DFT results

Formula; Space group; experimental value; Theory; Enthalpy of formation [eV per atom]
NbFeSb (niobium iron antimonide); F4̄3m; -; vdW-DF3-opt2; -0.4
skutterudite cobalt triarsenide; -; -; HSE06+D3; -0.3
B20 cobalt monosilicide; P2₁3; formation enthalpy = -100 kJ/mol (298 K); DFT-PBE; -0.6
CsCl-type ZrIr; -; -; optB88-vdW; -0.9
CsInTe₂; C2/c; -; r2SCAN+D4; -0.9
Ba₂CuTeO₆; C2/m; -; DFT-PBEsol; -1.9
CoB (cobalt monoboride); Pnma; -; RPBE; -0.4
CsVO₃ (caesium metavanadate); Pbcm; -; vdW-DF2; -2.7